With r²SCAN+rVV10, we obtain for cubic ZnSc<sub>2</sub>Te<sub>4</sub> (Fd-3m, no. 227) a DOS at the Fermi level of 0.033 per eV per atom. With r²SCAN+rVV10, we obtain for Ag2Pd3Te8 (C2/m) a DOS at the Fermi level of 0.43 per eV per atom. With r²SCAN+rVV10, we obtain for tetragonal Bi<sub>2</sub>Cu<sub>2</sub>ScO<sub>4</sub>Te<sub>2</sub> (I4/mmm, no. 139) a DOS at the Fermi level of 0.16 per eV per atom. With r2SCAN, we obtain for monoclinic Fe<sub>4</sub>CoNi (C2/m, no. 12) a DOS at the Fermi level of 0.73 per eV per atom. With r²SCAN+U, we obtain for tetragonal Cr<sub>2</sub>AsO<sub>6</sub> (P4<sub>2</sub>/mnm, no. 136) a DOS at the Fermi level of 0.22 per eV per atom. With r2SCAN, we obtain for Pd6Pt2Al (P42/mnm) a DOS at the Fermi level of 1.14 per eV per atom. Calculations on tetragonal Nb<sub>2</sub>VCo<sub>9</sub> (P4/mmm, no. 123) with r2SCAN yield a DOS at the Fermi level of 0.56 per eV per atom. Calculations on tetragonal Nb<sub>2</sub>FeIn (P4/mmm, no. 123) with r2SCAN yield a DOS at the Fermi level of 0.45 per eV per atom. Calculations on orthorhombic TaW<sub>3</sub> (Cmcm, no. 63) with r2SCAN yield a DOS at the Fermi level of 0.33 per eV per atom. Calculations on MnRh5In4 (P4/mmm) with r2SCAN yield a DOS at the Fermi level of 0.25 per eV per atom. With r2SCAN, we obtain for Mo2Rh6Pt (C2/m) a DOS at the Fermi level of 0.89 per eV per atom. With r2SCAN, we obtain for LaPtAuGa2 (P4/nmm) a DOS at the Fermi level of 0.49 per eV per atom. Calculations on monoclinic K<sub>2</sub>Ag<sub>2</sub>TeSe<sub>4</sub> (C2/m, no. 12) with r²SCAN+rVV10 yield a DOS at the Fermi level of 0.099 per eV per atom. Calculations on SrAu10Ga2 (Fmmm) with r2SCAN yield a DOS at the Fermi level of 0.26 per eV per atom. With r2SCAN, we obtain for Fe3Ir (P2/m) a DOS at the Fermi level of 0.36 per eV per atom. Calculations on hexagonal Sc<sub>4</sub>SnC<sub>2</sub>Te (P-6m2, no. 187) with r2SCAN yield a DOS at the Fermi level of 0.42 per eV per atom.